Relaxed structures from a DFT study of the etch step (*Si)2(*SiI)SiI + Cl2(g) → (*Si)2SiICl + *SiICl (Cl2 breaking the Si-Si dimer bond) on Si(100)-(2×1), with one I on each dimer atom

They can include metastable forms, forms that only their symmetry keeps from distorting, and reference structures, such as a clean host or a free molecule. Many lattices were held, and may come from another functional. Learned potentials proposed many of the starting structures, and made any amorphous part.

A slab (2 Cl, 16 H, 8 I and 56 Si atoms), relaxed in r2SCAN+rVV10 with the first 32 atoms held:
82
Lattice="10.8715 0 0 0 10.8715 0 0 0 30" pbc="T T F"
H 0.806 0.806 6.005
H 6.239 0.804 6
H 1.912 1.912 6.005
H 7.35 1.914 6
H 3.524 3.524 6.005
H 8.957 3.522 6
H 4.63 4.63 6.005
H 10.068 4.632 6
H 0.804 6.239 6
H 6.242 6.242 6.005
H 7.348 7.348 6.005
H 1.914 7.35 6
H 3.522 8.957 6
H 8.959 8.959 6.005
H 4.632 10.068 6
H 10.066 10.066 6.005
Si 0 0 6.928
Si 5.436 0 6.928
Si 2.718 2.718 6.928
Si 8.154 2.718 6.928
Si 0 5.436 6.928
Si 5.436 5.436 6.928
Si 2.718 8.154 6.928
Si 8.154 8.154 6.928
Si 4.077 1.359 8.287
Si 9.513 1.359 8.287
Si 1.359 4.077 8.287
Si 6.795 4.077 8.287
Si 4.077 6.795 8.287
Si 9.513 6.795 8.287
Si 1.359 9.513 8.287
Si 6.795 9.513 8.287
Si 8.132 0.023 9.631
Si 8.176 5.413 9.633
Si 2.695 5.458 9.631
Si 2.74 10.85 9.634
Si 5.459 2.694 9.651
Si 10.85 2.739 9.652
Si 0.024 8.13 9.651
Si 5.412 8.178 9.65
Si 1.369 1.351 10.921
Si 4.065 4.083 10.914
Si 6.803 6.788 10.914
Si 9.506 9.524 10.914
Si 6.809 1.347 11.078
Si 9.502 4.086 11.078
Si 1.372 6.782 11.079
Si 4.065 9.524 11.08
Si 0.001 -0.001 12.239
Si 2.719 2.718 12.241
Si 5.431 5.437 12.227
Si 8.153 8.159 12.228
Si 5.437 0.001 12.476
Si 8.158 2.715 12.478
Si 0.004 5.432 12.475
Si 2.718 8.152 12.479
Si 9.613 1.316 13.726
Si 4.041 1.455 13.722
Si 1.402 3.98 13.727
Si 6.691 4.114 13.704
Si 4.172 6.75 13.719
Si 9.475 6.896 13.705
Si 6.839 9.419 13.717
Si 1.263 9.55 13.722
Si 7.695 5.892 14.815
Si 2.278 0.441 14.855
Si 3.17 4.985 14.861
Si 8.603 10.422 14.858
Si 0.578 2.142 14.997
Si 4.872 3.287 14.994
Si 6.002 7.589 14.984
Si 10.301 8.718 14.991
I 8.698 4.921 16.846
I 7.704 0.446 16.946
I 3.196 10.405 16.934
I 2.282 5.885 16.953
I 0.393 2.327 17.445
I 5.122 3.122 17.434
I 5.843 7.752 17.428
I 10.487 8.491 17.433
Cl 7.699 5.232 19.774
Cl 7.209 5.308 21.745

A slab (2 Cl, 16 H, 8 I and 56 Si atoms), relaxed in r2SCAN+rVV10 with the first 32 atoms held:
82
Lattice="10.8715 0 0 0 10.8715 0 0 0 30" pbc="T T F"
H 0.806 0.806 6.005
H 6.239 0.804 6
H 1.912 1.912 6.005
H 7.35 1.914 6
H 3.524 3.524 6.005
H 8.957 3.522 6
H 4.63 4.63 6.005
H 10.068 4.632 6
H 0.804 6.239 6
H 6.242 6.242 6.005
H 7.348 7.348 6.005
H 1.914 7.35 6
H 3.522 8.957 6
H 8.959 8.959 6.005
H 4.632 10.068 6
H 10.066 10.066 6.005
Si 0 0 6.928
Si 5.436 0 6.928
Si 2.718 2.718 6.928
Si 8.154 2.718 6.928
Si 0 5.436 6.928
Si 5.436 5.436 6.928
Si 2.718 8.154 6.928
Si 8.154 8.154 6.928
Si 4.077 1.359 8.287
Si 9.513 1.359 8.287
Si 1.359 4.077 8.287
Si 6.795 4.077 8.287
Si 4.077 6.795 8.287
Si 9.513 6.795 8.287
Si 1.359 9.513 8.287
Si 6.795 9.513 8.287
Si 2.73 0.01 9.602
Si 8.124 0.031 9.631
Si 5.447 2.716 9.645
Si 8.168 5.411 9.637
Si 0.029 8.123 9.622
Si 10.861 2.744 9.689
Si 2.702 5.444 9.654
Si 5.423 8.137 9.658
Si 9.516 9.506 10.87
Si 1.45 1.394 10.964
Si 4.081 4.08 10.973
Si 6.769 6.705 10.976
Si 4.033 9.525 10.979
Si 6.788 1.385 11.056
Si 9.488 4.116 11.103
Si 1.345 6.779 11.063
Si 0.027 0.006 12.148
Si 8.2 8.084 12.169
Si 5.407 10.837 12.346
Si 2.841 2.708 12.388
Si 5.372 5.395 12.406
Si 2.658 8.228 12.384
Si 8.064 2.798 12.489
Si 0.022 5.439 12.516
Si 9.641 1.405 13.514
Si 6.851 9.423 13.491
Si 4.122 6.961 13.684
Si 1.186 9.547 13.701
Si 4.119 1.246 13.824
Si 1.507 4.054 13.792
Si 9.426 6.859 13.768
Si 6.6 4.048 13.978
Si 8.606 10.49 14.501
Si 2.172 0.411 14.865
Si 0.518 2.186 14.893
Si 7.604 5.953 14.944
Si 5.999 7.776 14.912
Si 10.178 8.786 14.947
Si 2.892 5.559 15.056
Si 5.266 2.551 15.518
Cl 3.168 2.952 16.11
I 7.512 0.877 16.339
Cl 4.527 5.499 16.417
I 1.237 6.457 16.592
I 2.698 10.487 17.119
I 8.269 5.441 17.238
I 10.835 2.509 17.27
I 5.85 8.513 17.251
I 9.975 9.063 17.425
I 5.606 2.727 18.146

A slab (2 Cl, 16 H, 8 I and 56 Si atoms), relaxed in r2SCAN+rVV10 with the first 32 atoms held:
82
Lattice="10.8715 0 0 0 10.8715 0 0 0 30" pbc="T T F"
H 0.806 0.806 6.005
H 6.239 0.804 6
H 1.912 1.912 6.005
H 7.35 1.914 6
H 3.524 3.524 6.005
H 8.957 3.522 6
H 4.63 4.63 6.005
H 10.068 4.632 6
H 0.804 6.239 6
H 6.242 6.242 6.005
H 7.348 7.348 6.005
H 1.914 7.35 6
H 3.522 8.957 6
H 8.959 8.959 6.005
H 4.632 10.068 6
H 10.066 10.066 6.005
Si 0 0 6.928
Si 5.436 0 6.928
Si 2.718 2.718 6.928
Si 8.154 2.718 6.928
Si 0 5.436 6.928
Si 5.436 5.436 6.928
Si 2.718 8.154 6.928
Si 8.154 8.154 6.928
Si 4.077 1.359 8.287
Si 9.513 1.359 8.287
Si 1.359 4.077 8.287
Si 6.795 4.077 8.287
Si 4.077 6.795 8.287
Si 9.513 6.795 8.287
Si 1.359 9.513 8.287
Si 6.795 9.513 8.287
Si 8.13 0.017 9.643
Si 5.467 2.688 9.635
Si 8.163 5.425 9.632
Si 2.697 5.462 9.641
Si 0.012 8.145 9.64
Si 2.737 10.869 9.612
Si 10.854 2.737 9.654
Si 5.423 8.142 9.678
Si 1.382 1.353 10.928
Si 4.088 4.071 10.9
Si 9.497 9.509 10.937
Si 6.793 6.726 10.998
Si 4.071 9.561 11.03
Si 6.791 1.349 11.077
Si 9.494 4.103 11.051
Si 1.357 6.814 11.061
Si 2.744 2.739 12.233
Si 0.023 10.861 12.24
Si 5.449 5.283 12.337
Si 8.141 8.148 12.276
Si 8.162 2.725 12.446
Si 10.83 5.48 12.441
Si 2.698 8.236 12.41
Si 5.405 0.012 12.475
Si 1.385 4.027 13.614
Si 4.212 6.859 13.555
Si 9.632 1.359 13.657
Si 6.855 9.48 13.749
Si 3.937 1.423 13.768
Si 9.415 6.854 13.772
Si 1.221 9.532 13.782
Si 6.722 3.912 13.895
Si 2.816 5.486 14.721
Si 2.13 0.469 14.934
Si 0.549 2.277 14.929
Si 7.63 5.829 14.925
Si 5.983 7.619 14.942
Si 8.684 10.491 14.855
Si 10.225 8.694 15.031
Si 5.389 2.347 15.4
Cl 5.659 0.214 15.743
Cl 4.187 4.542 15.976
I 1.716 6.8 16.416
I 8.605 0.822 17.016
I 0.65 3.165 17.225
I 8.152 5.051 17.18
I 5.481 7.989 17.316
I 2.438 10.648 17.262
I 9.881 8.402 17.506
I 5.342 2.518 17.969
